DFT results

We ran HSE06 on r²SCAN geometries on an O atom (bonded to 3 In and 1 Zn; 2.96 Å from the defect) at an O vacancy holding one H (charge +1; as H on metal; the missing O was bonded to 1 In and 3 Zn; nearest metals Zn at 1.9 Å, Zn at 2.3 Å, In at 2.6 Å, Zn at 2.9 Å and Ga at 3.2 Å) in a-InGaZnO4 model prepared by cooling at 270 K/ps (remark: such values missed their lab check; a learned potential made the glass; includes a lasting rearrangement of the glass) and found that its ¹⁷O quadrupolar coupling constant C_Q is -2.23 MHz.
When a slab of hexagonal wurtzite Ga0.67Sc0.33N(0001) in contact on both sides with the N-terminated surface of short-circuited MoN(0001) electrodes (single-domain ordered alloy film of 8 cation planes, less abundant cation in zigzag chains, atomically sharp contacts to NiAs-type MoN strained to the film) is calculated with HSE06 band edges on the r²SCAN+rVV10 line-up (remark: this method missed its lab check; an electrode reconstructed), the n-type Schottky barrier with polarisation pointing away from the interface is 3.24 eV, the E_C − E_F at the interface that the polarisation points towards is 3.01 eV, the hole Schottky barrier height with polarization pointing away from the interface is 1.06 eV and the hole barrier height for polarization directed toward the interface is 1.29 eV.
We ran ωB97M-V//ωB97X-D3(BJ) on the gas-phase dissociation Sn(OH)2⁻ → Sn(OH)⁻ + OH (remark: not checked against measurements) and found that its ΔE of dissociation at 0 K is 3.80 eV.
We ran PBEsol on r²SCAN+rVV10 geometries on rock-salt MgO with 1 Be for Mg in 16 formula units ((111) film at +1% biaxial strain, space group Cm, pseudocubic axes a ≤ b ≤ c) (remark: not checked against measurements) and found that its average a-axis dynamical effective charge of oxygen is -1.97 e, its average Born dynamical charge of O along b is -1.97 e and its average c-axis Born charge of oxygen is -1.97 e.
When gallium-doped Hf0.5Zr0.5O2, monoclinic P21/c polymorph, 12.5% cation-site substitution, 3.12% of O sites vacant as compensation (in-plane cell vectors of the polar phase's (111) plane scaled by -2% biaxial strain, own orientation of lowest energy, one special quasi-random Hf14Zr14Ga4O62 cell) is calculated with r²SCAN+rVV10 (remark: not checked against measurements; the monoclinic phase is strongly distorted), the smallest pseudocubic lattice constant is 5.044 Å, the intermediate pseudocubic lattice parameter is 5.119 Å and the longest edge of the pseudocubic cell is 5.321 Å.
We ran ωB97M-V//ωB97X-D3(BJ) on the electron-impact fragmentation of MoF5(NCO) gas into the positive ion MoF5⁺ and the negative ion NCO⁻ (remark: not checked against measurements) and found that its thermodynamic threshold (T = 0 K) is 8.93 eV.
When the reaction Si-Si + H2O → Si-OH + H-Si of one molecule with one Si-Si bond in a-Si:H (10% H, H12Si108 cell) (one typical site, d(Si–Si) = 2.35 Å, attacked Si bound to 4 Si, leaving Si to 4 Si, ∠(attacked–leaving–neighbor) = 98°, 100°, 102°) is calculated with r²SCAN+rVV10 (remark: a learned potential made the glass), the theoretical band gap at Γ of the host cell before the molecule is added is 1.17 eV, the theoretical Γ–Γ gap of the periodic cell at the reactant-complex geometry is 1.07 eV and the theoretical zone-center band gap of the reacted supercell is 1.21 eV.
When the reaction of the F⁻ anion with Hf(OH)3–OHf(OH)3 (model compound for HfO2) that cleaves the Hf–O linkage in water (no further explicit waters, etchant at 1 mol/L, a path on which the metal first binds the new group) is calculated with PBE0-D3(BJ)/SMD//B3LYP-D4 (remark: this method missed its lab check; includes the metal's uptake of water; the metal may hold too few waters; with so few waters the separated reactants lie too high, so the etchant seems too reactive; forms with a further bridge, which can be much lower, were left out), the relative Gibbs energy of the post-reaction complex (25 °C, separated reactants as zero) is -9.3 kJ mol⁻¹.